First-principles data

DFT (PBEsol) gives the point defect V_Se^0 in 1T-PtSe2 in No. 164 (27-atom host supercell) a DOS within ~0.4 eV of EF of 0.335 states/eV per atom.
EAM (force field) gives the (111) surface of L12 AgPt3 in Pm-3m (4.5 Å film) a specific surface energy of 1.85 J/m².